DFT results

clean Cu(111) vs. methylated amorphous SiO₂ as a proxy for SiOCH, with Si-CH₃ and OH densities of 2.8 and 1.4 nm⁻², initial uptake of bis(ethylcyclopentadienyl)ruthenium after the inhibitor acetic acid (100 Pa; a full layer wherever it stays), precursor at 10 Pa
functional: transition-state theory on rev-vdW-DF2//r2SCAN+rVV10 (no better than guessing on published processes)
remark: this method missed its lab check on sticking probabilities; first steps on ideal surfaces, not a film's selectivity; one patch of a glass that a learned potential made; the slab may have a lower form; this approach missed its lab check on selectivity; uptake on Cu(111) is rough
log10 of the uptake selectivity for Cu(111) over SiOCH (ratio of rates) at 150 °C: -23.8
log10 of the uptake selectivity for Cu(111) over SiOCH (ratio of rates) at 250 °C: -20.2